With r²SCAN molecular dynamics, we obtain for the recoil ejection of Si from the surface of Br-passivated 2×1 Si(100) surface with each dimer atom capped by a single Br (surface-normal outward recoil, Er = 17.93 eV, Si with 4 Si-Si bonds to the surface, 3.31 Å below the topmost atom, lateral cell 1.18 nm², 0 K, one trajectory) a rise of the Si (at 44.91 fs) of 3.55 Å, a rise of the Si (at 55.17 fs) of 4.05 Å, a rise of the Si (at 65.16 fs) of 4.54 Å, a rise of the Si (at 75.88 fs) of 5.03 Å, a rise of the Si (at 87.8 fs) of 5.52 Å and a rise of the Si (at 100.85 fs) of 6.01 Å.